monoclinic Ca1 O6 Os1 Tl2 (C2/m, #12) by DFT-r2SCAN → states at Fermi level with spin-orbit coupling 0.016 per eV per atom
hexagonal Ni1 S8 Ta4 (P6_3/mmc, #194) by DFT-r2SCAN → states at the Fermi level 0.27 per eV per atom
rhombohedral Mg4 Pd3 Rh1 (R-3m, #166) by DFT-r2SCAN → elastic constant (C11) 193 GPa, elastic constant (C12) 74.6 GPa, elastic constant (C13) 65.0 GPa, elastic constant (C33) 203 GPa, elastic constant (C44) 44.9 GPa, elastic constant (C14) -14.9 GPa
monoclinic O6 Si2 Sr1 V1 (C2/c, #15) by r2SCAN+U → shear modulus 67.3 GPa, Young's modulus 171 GPa, Poisson ratio 0.27, density 4.07 g/cm³, hydrostatic bulk modulus 122 GPa, universal anisotropy index 0.58
tetragonal Cs1 Na1 O1 (P4/nmm, #129) by r2SCAN+rVV10 → energy of formation -1.29 eV per atom
orthorhombic Ba6 Bi1 Si2 (Immm, #71) by DFT-r2SCAN → mean Bader basin volume (Ba) 37.1 Å³, mean Bader basin volume (Si) 39.6 Å³, mean Bader basin volume (Bi) 67.7 Å³
triclinic C6H7K2NO9S (P-1, #2) by DFT-HSE06 → calculated least direct gap 2.74 eV, calculated band gap with spin-orbit coupling 2.74 eV
triclinic tetratitanium heptoxide (P1, #1) by r2SCAN+U → mean Bader basin volume (Ti) 7.5 Å³, mean Bader basin volume (O) 12.6 Å³
monoclinic Np1 Rb2 Se3 (C2/m, #12) by r2SCAN+rVV10 → electron mass (along b) 16 m_e, electron mass (at 2° from a) 40 m_e
tetragonal As1 Eu1 Sc1 (I4/mmm, #139) by DFT-r2SCAN → resistivity times mean free path along worst axis 55.7 ×10⁻¹⁶ Ω m², spin polarisation of current 56 %
rhombohedral Cu1 Fe1 Ni2 (R-3m, #166) by DFT-r2SCAN → net moment 0.00 μB per atom
Sr3Cu3(PO4)4 (P21/c) by DFT-r2SCAN → elastic constant (C11) 118 GPa, elastic constant (C12) 36.0 GPa, elastic constant (C13) 59.4 GPa, elastic constant (C22) 105 GPa, elastic constant (C23) 42.5 GPa, elastic constant (C33) 171 GPa
monoclinic C1 Nb1 Ti3 (C2/m, #12) by DFT-r2SCAN → interband ε2 (0.5 eV) 92, interband ε2 (0.75 eV) 56, interband ε2 (1 eV) 41, interband ε2 (1.25 eV) 31, interband ε2 (1.5 eV) 26, interband ε2 (2 eV) 22
monoclinic C6H6N2O4 (Pc, #7) by r2SCAN+rVV10 → electron mass (at 2° from a) 8.7 m_e, electron mass (at 2° from the normal to the ab plane) 15 m_e, electron mass (along b) 23 m_e
orthorhombic Co1 Ga4 Th1 (Cmcm, #63) by DFT-r2SCAN → colour CIELAB (L*) 81, colour CIELAB (a*) -1, colour CIELAB (b*) 2, colour CIELAB (C*) 2
triclinic barium tetraphosphate (P-1, #2) by DFT-r2SCAN → elastic constant (C24) 6.0 GPa, elastic constant (C25) -0.6 GPa, elastic constant (C26) 8.8 GPa, elastic constant (C34) -10.0 GPa, elastic constant (C35) -10.4 GPa, elastic constant (C36) 6.7 GPa